With LAK on r²SCAN geometries, we obtain for a Zn atom (bonded to 4 O; 3.15 Å from the defect) at interstitial H (charge -1; as a hydroxyl; nearest metals Zn at 2.5 Å, Zn at 2.5 Å, Zn at 2.5 Å, Zn at 2.6 Å and Zn at 3.1 Å) in amorphous In-Zn-O with In:Zn = 1:5 (remark: such values missed their lab check; a learned potential made the glass; it may ionize in a larger cell; metals trap two of the electrons, and in HSE06 such forms are almost never as stable as charge +1) a ⁶⁷Zn quadrupole coupling C_Q (eQV_zz/h) of 16.3 MHz.
With r2SCAN, we obtain for a Zn atom (bonded to 4 O; 3.79 Å from the defect) at an O vacancy holding two H (charge 0; as two H on metals; the missing O was bonded to 4 Zn; nearest metals Zn at 1.8 Å, Zn at 2.1 Å, Zn at 2.4 Å, Zn at 2.8 Å and Ga at 3.4 Å) in In-Ga-Zn oxide (amorphous, 1:3:6 metal atomic ratio) (remark: such values missed their lab check; a learned potential made the glass) a ⁶⁷Zn quadrupole coupling C_Q (eQV_zz/h) of 17.5 MHz and an electric-field-gradient (EFG) asymmetry η of 0.61.
Calculations on a Zn atom (bonded to 5 O; 2.35 Å from the defect) at interstitial H (charge -1; as a hydroxyl; nearest metals Zn at 2.2 Å, Zn at 2.4 Å, Zn at 2.5 Å, In at 3.0 Å and In at 3.1 Å) in amorphous In-Ga-Zn oxide (In:Ga:Zn = 3:2:1) with HSE06 on r²SCAN geometries (remark: such values missed their lab check; a learned potential made the glass; the structure isn't a minimum in HSE06; it may ionize in a larger cell; metals trap two of the electrons, and in HSE06 such forms are almost never as stable as charge +1) yield a ⁶⁷Zn quadrupole coupling C_Q (eQV_zz/h) of 16.1 MHz.
Calculations on a Zn atom (bonded to 4 O; 3.92 Å from the defect) at an O vacancy holding one H (charge +1; as H on metal; the missing O was bonded to 3 In; nearest metals In at 2.1 Å, In at 2.3 Å, In at 2.5 Å, In at 3.1 Å and In at 3.2 Å) in In-Ga-Zn oxide (amorphous, 4:1:1 metal atomic ratio) with r2SCAN (remark: such values missed their lab check; a learned potential made the glass) yield a ⁶⁷Zn quadrupole coupling C_Q (eQV_zz/h) of 21.2 MHz and an electric-field-gradient (EFG) asymmetry η of 0.61.
Calculations on a Zn atom (bonded to 4 O at 1.96 to 2.04 Å) in amorphous In-Zn-O with In:Zn = 1:1 (defect-free, quenched sample 6) with HSE06 on r²SCAN geometries (remark: such values missed their lab check; a learned potential made the glass) yield a ⁶⁷Zn quadrupole coupling C_Q (eQV_zz/h) of 16.1 MHz.
With r2SCAN, we obtain for a Zn atom (bonded to 4 O at 1.91 to 1.97 Å) in amorphous In-Zn-O with In:Zn = 1:2 (defect-free, quenched sample 4) (remark: such values missed their lab check; a learned potential made the glass) a ⁶⁷Zn quadrupole coupling C_Q (eQV_zz/h) of 20.2 MHz and an electric-field-gradient (EFG) asymmetry η of 0.52.
Calculations on a Zn atom (bonded to 4 O; 3.65 Å from the defect) (the higher in coupling of 2 such) at interstitial H (charge +1; as a hydroxyl; nearest metals Ga at 2.4 Å, Zn at 2.4 Å, Ga at 3.0 Å, Zn at 3.1 Å and Zn at 3.5 Å) in amorphous Ga-Zn oxide (Ga:Zn = 1:1) with r2SCAN (remark: such values missed their lab check; a learned potential made the glass) yield a ⁶⁷Zn quadrupole coupling C_Q (eQV_zz/h) of 16.0 MHz and an electric-field-gradient (EFG) asymmetry η of 0.22.
With r2SCAN, we obtain for a Zn atom (bonded to 4 O; 3.96 Å from the defect) at interstitial H (charge +1; as a hydroxyl; nearest metals Zn at 2.5 Å, In at 2.5 Å, In at 2.8 Å, In at 2.9 Å and Ga at 2.9 Å) in In-Ga-Zn oxide (amorphous, 3:1:2 metal atomic ratio) (remark: such values missed their lab check; a learned potential made the glass) a ⁶⁷Zn quadrupole coupling C_Q (eQV_zz/h) of 16.5 MHz and an electric-field-gradient (EFG) asymmetry η of 0.12.
Calculations on a Zn atom (bonded to 4 O; 2.44 Å from the defect) at interstitial H (charge +1; as a hydroxyl; nearest metals Zn at 2.4 Å, In at 2.5 Å, Zn at 2.5 Å, In at 2.9 Å and Zn at 3.1 Å) in amorphous In-Zn-O with In:Zn = 2:1 with LAK on r²SCAN geometries (remark: such values missed their lab check; a learned potential made the glass) yield a ⁶⁷Zn quadrupole coupling C_Q (eQV_zz/h) of 16.9 MHz.
With LAK on r²SCAN geometries, we obtain for a Zn atom (bonded to 4 O; 3.93 Å from the defect) at an O vacancy holding one H (charge +1; as H on metal; the missing O was bonded to 1 Ga and 2 Zn; nearest metals Ga at 1.7 Å, Zn at 1.9 Å, Zn at 3.3 Å, Zn at 3.3 Å and Ga at 3.3 Å) in amorphous Ga-Zn-O with Ga:Zn = 1:2 (remark: such values missed their lab check; a learned potential made the glass) a ⁶⁷Zn quadrupole coupling C_Q (eQV_zz/h) of 20.1 MHz.
Calculations on a Zn atom (bonded to 5 O at 2.04 to 2.12 Å) in amorphous Ga-Zn-O with Ga:Zn = 1:5 (defect-free, quenched sample 5) with HSE06 on r²SCAN geometries (remark: such values missed their lab check; a learned potential made the glass) yield a ⁶⁷Zn quadrupole coupling C_Q (eQV_zz/h) of 11.7 MHz.
Calculations on a Zn atom (bonded to 4 O; 3.32 Å from the defect) (the higher in coupling of 2 such) at an O vacancy holding one H (charge -1; as H on metal; the missing O was bonded to 2 In and 1 Ga; nearest metals Ga at 1.6 Å, In at 1.7 Å, In at 2.4 Å, Zn at 3.3 Å and Zn at 3.7 Å) in In-Ga-Zn oxide (amorphous, 5:1:6 metal atomic ratio) with HSE06 on r²SCAN geometries (remark: such values missed their lab check; a learned potential made the glass; it may ionize in a larger cell; metals trap two of the electrons, and in HSE06 such forms are almost never as stable as charge +1) yield a ⁶⁷Zn quadrupole coupling C_Q (eQV_zz/h) of 30.0 MHz.
With LAK on r²SCAN geometries, we obtain for a Zn atom (with a share of the trapped electrons; neighbours O at 1.98, 1.99 and 2.04 Å; nearest metal In at 2.57 Å; 1.54 Å from the defect) at an O vacancy (charge 0; the missing O was bonded to 2 In and 2 Zn; nearest metals Zn at 1.5 Å, In at 1.9 Å, In at 2.3 Å, Zn at 2.3 Å and Zn at 3.5 Å) in In-Ga-Zn oxide (amorphous, 3:1:1 metal atomic ratio) (remark: such values missed their lab check; a learned potential made the glass; it may ionize in a larger cell) a ⁶⁷Zn quadrupole coupling C_Q (eQV_zz/h) of -11.0 MHz and an electric-field-gradient (EFG) asymmetry η of 0.68.
With r2SCAN, we obtain for a Zn atom (bonded to 4 O; 3.79 Å from the defect) at an O vacancy with one H 3.7 Å away (charge -1; as H on metal; the missing O was bonded to 1 In and 2 Zn; the metals nearest to the vacant site are In at 1.7 Å, Zn at 1.8 Å, Zn at 1.9 Å, Zn at 2.5 Å and Zn at 3.2 Å) in reduced-density amorphous InGaZnO4 (ρ = 5.24 g cm⁻³) (remark: such values missed their lab check; a learned potential made the glass; metals trap two of the electrons, and in HSE06 such forms are almost never as stable as charge +1) a ⁶⁷Zn quadrupole coupling C_Q (eQV_zz/h) of -28.2 MHz and an electric-field-gradient (EFG) asymmetry η of 0.87.
With r2SCAN, we obtain for a Zn atom (bonded to 4 O; 1.92 Å from the defect) at an O vacancy (charge +2; the missing O was bonded to 1 In and 3 Zn; nearest metals Zn at 1.9 Å, Zn at 2.4 Å, Zn at 2.4 Å, In at 2.6 Å and Zn at 3.1 Å) in amorphous In-Ga-Zn oxide (In:Ga:Zn = 2:1:2) (remark: such values missed their lab check; a learned potential made the glass) a ⁶⁷Zn quadrupole coupling C_Q (eQV_zz/h) of 27.0 MHz and an electric-field-gradient (EFG) asymmetry η of 0.50.
With r2SCAN, we obtain for a Zn atom (bonded to 5 O; 3.75 Å from the defect) at interstitial H (charge -1; as H on metal; nearest metals Zn at 1.6 Å, Zn at 1.7 Å, Zn at 2.0 Å, Zn at 2.6 Å and Zn at 3.4 Å) in amorphous In-Zn-O with In:Zn = 1:3 (remark: such values missed their lab check; a learned potential made the glass; usually not the lowest form at this charge; the sign means little, as η is near 1) a ⁶⁷Zn quadrupole coupling C_Q (eQV_zz/h) of -16.7 MHz and an electric-field-gradient (EFG) asymmetry η of 0.93.